BaCaSi2N4 (P21/c) was studied in r²SCAN+rVV10, where its bulk modulus equals 115 GPa.
Within r²SCAN+rVV10, LaReO4(CO3) (P21/c, #14) is found to have a bulk modulus of 41 GPa.
Nd2CuInS5 (Pnma) was studied in DFT (r2SCAN), where its bulk modulus equals 87 GPa.
Within DFT (r2SCAN), Cs4Ta7Se14 (P63/m, #176) is found to have a bulk modulus of 42 GPa.
Within r²SCAN+rVV10, Ni4Ga3Sb (Im-3m, #229) is found to have a bulk modulus of 161 GPa.
Within r²SCAN+rVV10, MgV2Si21O48 (C2, #5) is found to have a bulk modulus of 37 GPa.
LiCuO2 (P21/m, #11) was studied in r²SCAN+U+rVV10, where its bulk modulus equals 82 GPa.
Within DFT (r2SCAN), FeAl3Si2 (Pbcn) is found to have a bulk modulus of 126 GPa.